Task: estimate the r2SCAN50 result for neutral Y_Sc in YScAs₂O₈ (I4̄m2, #119) (simulation box of 48 atoms).
Answer: calculated widest band gap in the vicinity of the Fermi level 9.858 eV and calculated occupied-unoccupied gap 9.858 eV